ThCaTl2Se4 (No. 10)
functional: r2SCAN+SOC
valence spin splitting: 0.00 meV
valence spin splitting coefficient α: 0.00 eV Å
conduction spin splitting: 0.00 meV
conduction spin splitting coefficient α: 0.00 eV Å

YbSrI2F2 (No. 99)
functional: r2SCAN+SOC
valence spin splitting: 31 meV
conduction spin splitting: 0.00 meV

Ga2BaGe2O8 (No. 15)
functional: r2SCAN+SOC
valence spin splitting: 0.00 meV
valence spin splitting coefficient α: 0.00 eV Å
conduction spin splitting: 0.00 meV
conduction spin splitting coefficient α: 0.00 eV Å

GeO (No. 29)
functional: r2SCAN+SOC
valence spin splitting: 0.00 meV
conduction spin splitting: 2 meV

AuFrH2 (No. 166)
functional: r2SCAN+SOC
valence spin splitting: 0.00 meV
valence spin splitting coefficient α: 0.00 eV Å
conduction spin splitting: 0.00 meV
conduction spin splitting coefficient α: 0.00 eV Å

In2SrBa2O6 (No. 139)
functional: r2SCAN+SOC
valence spin splitting: 0.00 meV
valence spin splitting coefficient α: 0.00 eV Å
conduction spin splitting: 0.00 meV
conduction spin splitting coefficient α: 0.00 eV Å

Cs3ScSe3 (C2/m)
functional: r2SCAN+SOC
valence spin splitting: 0.00 meV
valence spin splitting coefficient α: 0.00 eV Å
conduction spin splitting: 0.00 meV
conduction spin splitting coefficient α: 0.00 eV Å

PaTl2LiSe4 (No. 10)
functional: r2SCAN+SOC
valence spin splitting: 0.00 meV
valence spin splitting coefficient α: 0.00 eV Å
conduction spin splitting: 0.00 meV
conduction spin splitting coefficient α: 0.00 eV Å

K4Ti2PO4F9 (No. 14)
functional: r2SCAN+SOC
valence spin splitting: 0.00 meV
valence spin splitting coefficient α: 0.00 eV Å
conduction spin splitting: 0.00 meV
conduction spin splitting coefficient α: 0.00 eV Å

ordered Mg0.5Cd0.5O (No. 166)
functional: r2SCAN+SOC
valence spin splitting: 0.00 meV
valence spin splitting coefficient α: 0.00 eV Å
conduction spin splitting: 0.00 meV
conduction spin splitting coefficient α: 0.00 eV Å

C18H14N2O4 (No. 2)
functional: r2SCAN+SOC
valence spin splitting: 0.00 meV
valence spin splitting coefficient α: 0.00 eV Å
conduction spin splitting: 0.00 meV
conduction spin splitting coefficient α: 0.00 eV Å

RbBa2BiO5 (Immm)
functional: r2SCAN+SOC
valence spin splitting: 0.00 meV
valence spin splitting coefficient α: 0.00 eV Å
conduction spin splitting: 0.00 meV
conduction spin splitting coefficient α: 0.00 eV Å